Simulation summary

Crystal & Space group & Case & Theory & Remark & Result \\
\hline
Cu$_3$AgGe$_2$S$_6$ & #1 & - & PBEsol & - & E$_{mix}$ (ref. Cu$_2$GeS$_3$ and Ag$_2$GeS$_3$, both Cc) 7.587 meV atom⁻¹ \\
ScFe6Ge4 & R-3m & Sb substituting for Ge (10-fold site), 1 in 16 & r2SCAN & not the ground state & energy of substitution 1.0 eV \\
Sc$_2$MnCo$_2$Al & #12 & - & PET-OMat-S (machine-learned potential) & - & heat of formation -0.4 eV atom⁻¹ \\
FePd$_8$ & #139 & neutral V$_{Pd}$ (next to 1 Fe and 11 Pd), 27-site supercell & HSEsol & doubtful & total spin magnetic moment of the cell 18.89 μB \\
BeHg$_2$Te$_3$ & #36 & (100) facet, thickness t = 13.1 Å & HSE06 & - & E$_{surf}$ 0.1 J/m² \\
Sc4H11F & Cm & - & HSE06 & - & computed widest band gap in the vicinity of the Fermi level 0.513 eV; computed occupied-unoccupied gap 0.513 eV \\
Mo5S3Se7 & Cm & - & rVV10 & - & computed minimum vertical band gap 1.158 eV \\
TiMnCo$_4$ & #216 & neutral Ti$_{Mn}$, 24-site supercell & PBEsol+DMFT & - & largest paramagnetic-state d-shell local moment at long times 3.491 μB; largest equal-time local magnetic moment of any d shell 3.659 μB \\
RhCo$_4$ & #139 & - & r2SCAN & - & K$_0$ 208 GPa \\
ZB indium arsenide & - & Si$_{As}$, 1-in-16 replacement & AM05 & doubtful: it includes the strain energy of another functional's geometry & energy of substitution 1.5 eV \\
Cu$_4$Zn$_3$ & #139 & Ga$_{Zn}$ (next to 6 Cu and 8 Zn), 1-in-15 replacement & SG4 & doubtful: it includes the strain energy of another functional's geometry & energy of substitution 0.0 eV \\
TiAuIn2 & P4/mmm & Zn substituting for In, 1 in 16 & r2SCAN+SOC & - & near-Fermi-level density of states (DOS, window half-width ≈ 0.4 eV) 0.537 states/eV per atom \\
Nb2Mo3Si10 & Fmmm & neutral Mo-on-Nb antisite, 45-atom cell, from the pure elements & PBEsol & - & E$_{form}$ -0.1 eV \\
TiMoAl$_4$ & #74 & (001) facet, thickness t = 12.1 Å & PBEsol & - & work function 4.3 eV \\
GaAlSb2 & Pca21 & - & MVS & - & electron effective mass m* 0.09 m0 \\
Rb2BaO2 & C2/m & F substituting for O, 1 in 14 & PBEsol & - & energy of substitution -3.0 eV \\
PbCd$_2$SeTe$_2$ & #8 & (010) facet, thickness t = 9.0 Å & r2SCAN & - & electron affinity χ 3.5 eV \\
NbRh$_2$Al$_3$ & - & (110)-oriented film, about 8 Å thick, orientation given in the ordered crystal's axes, with copper in place of the outermost aluminum & PBEsol & - & near-Fermi-level density of states (DOS, window half-width ≈ 0.2 eV) 0.698 states/eV per atom \\
TiWO$_3$ & #12 & (100) facet, thickness t = 20.8 Å & HSE06 & doubtful: it includes the strain energy of another functional's geometry & E$_{surf}$ 1.1 J/m² \\
layered perovskite Sr2RuO4 & I4/mmm & Rh substituting for Ru, 1 in 5 & HSE06 & - & near-Fermi-level density of states (DOS, window half-width ≈ 0.4 eV) 0.078 states/eV per atom; electron spin polarization in an energy window around E$_F$ -97.11 %; total spin magnetic moment of the cell 9 μB; max. atomic spin moment m$_s$ 1.358 μB \\
PtAgCu2 & I4/mmm & (100) surface, 4.0 Å film & PBEsol & - & work function 4.8 eV \\
Hf$_6$NO & #148 & neutral V$_{Hf}$, vs. pure elements, 32 atoms/cell & optB88-vdW & doubtful: it includes the strain energy of another functional's geometry & E$_{form}$ 3.4 eV \\
γ′-TaCo$_3$ & - & Be$_{Co}$, 1-in-24 replacement & r2SCAN & - & a-axis lattice constant 3.598 Å; mean dopant–neighbour distance over the 12 closest atoms 2.539 Å; relative variation of the volume per atom -0.224 % \\
TaTi3V6W2 & R3m & - & PET-OMAD-S (machine-learned potential) & - & polycrystalline shear wave velocity 2.016 km s⁻¹; θ$_D$ from the mean sound velocity 275.3 K \\
HfNbO4 & P-421m, no. 113 & neutral Va_Hf, 24-atom cell, from the pure elements & PET-OMat-S (machine-learned potential) & - & E$_{form}$ 4.0 eV \\
ordered Hf$_{0.6}$Zr$_{0.4}$S$_{1.8}$Se$_{0.2}$ & #156 & P$_{S}$ (site 7 of 9), 1-in-27 replacement & r2SCAN+rVV10 & - & total spin magnetic moment of the cell 0.998 μB; max. atomic spin moment m$_s$ 0.378 μB \\
Ca$_2$AgC & #63 & - & PET-MAD-S 1.6 (machine-learned potential) & - & θ$_D$ from the mean sound velocity 258.4 K \\
VW$_3$CN$_3$ & #156 & neutral N$_{i}$, vs. pure elements, 32 atoms/cell & SOGGA & doubtful: it includes the strain energy of another functional's geometry & E$_{form}$ 3.0 eV \\
Cs$_2$KCrBr$_6$ & #225 & neutral F$_{i}$, 30-site supercell & PBEsol & - & maximum change in position of a host atom 2.624 Å \\
ScMnGe & #189 & (10$\bar{1}$0) facet, thickness t = 5.6 Å & HSE06 & - & total magnetic moment per atom 1.3 Bohr magnetons per atom \\
PbSnS2 & Pmmn & (010) surface, 11.7 Å film & WC & - & electron affinity χ 3.4 eV \\
Co$_6$Zn$_2$CdSi$_3$ & #65 & - & LDA & - & cell volume per atom 11 Å3/atom \\